| compound | space group | functional | result |
|---|---|---|---|
| K2Cu2OsO6 | R-3m | r²SCAN+U | per-atom electron population of the occupied K(3p) states 6.0; normalized first moment of the occupied K 3p projected density of states about the VBM -12.71 eV; per-atom electron population of the occupied Cu(3d) states 9.6; normalized first moment of the occupied Cu 3d projected density of states about the VBM -2.30 eV; per-atom electron population of the occupied Os(5d) states 4.8; normalized first moment of the occupied Os 5d projected density of states about the VBM -6.06 eV |
| Sc₂Pt₄GaSi₃ | P-4m2 | r2SCAN | L* 72; a* coordinate in CIELAB color space 4; CIELAB b* (+ yellow, − blue) 0.00; chroma (C*ab) 4 |
| Ca₂Au₄Ga₃Sb | P-4m2 | r2SCAN | principal EFG component Vzz at the Ca site 0.80 ×10²¹ V/m²; calcium electric field gradient (EFG) asymmetry parameter 0.65; absolute value of the nuclear quadrupole coupling constant of calcium 0.792 MHz; position of the highest-frequency peak in the calcium NQR spectrum 0.162 MHz; principal EFG component Vzz at the Sb site -8.02 ×10²¹ V/m²; antimony electric field gradient (EFG) asymmetry parameter 0.00 |
| Ca₃Mg₂Al₉ | Immm | r2SCAN | principal EFG component Vzz at the Mg site -0.40 ×10²¹ V/m²; magnesium electric field gradient (EFG) asymmetry parameter 0.24; absolute value of the nuclear quadrupole coupling constant of magnesium 1.95 MHz; position of the highest-frequency peak in the magnesium NQR spectrum 0.577 MHz |
| Cs₂LiAlBi₂ | Ibam | HSE06 | calculated E_gap 1.3 eV |
| BaGeWO6 | P-31c | r²SCAN shifted to the HSE06 gap | long-wavelength index of refraction 1.97; optical dielectric constant 3.86; n at 589 nm 2.01; Δn(λ → ∞) 0.067; birefringence at 589 nm 0.076; Abbe value 27 |
| CaY₅S₆ | C2/m | r2SCAN | Ca-3d N(EF) per eV per Ca atom 0.24; Y-4d N(EF) per eV per Y atom 0.71; S-3p N(EF) per eV per S atom 0.064 |
| Rb₄Y₃USe₈ | R-3m | r²SCAN+rVV10 | distance between the nearest yttrium and selenium atoms 2.89 Å; distance between the nearest uranium and selenium atoms 2.95 Å; distance between the nearest rubidium and selenium atoms 3.38 Å |
| Tl₂U₃WO₁₂ | P-1 | HSE06 | calculated E_gap 2.9 eV |
| Ba3Pt8Ga | R3m | r2SCAN | calculated band gap with SOC 0.00 eV |
| Mg₆RuZn₁₂ | R-3 | r2SCAN | ħω_p (intraband, unscreened) 4.67 eV; smallest principal Drude plasma energy ħω_p 4.10 eV; lowest plasmon energy 12.61 eV; Q_LSP (−ε′/ε″) at 633 nm 0.75; solar absorptivity of the opaque material 26 %; daylight transmittance of a 10 nm film 17 % |
| La₂HfIr₄Si₃ | P-4m2 | r2SCAN | real part of the dielectric function at 633 nm 7.8; imaginary permittivity ε″ at 633 nm 13 |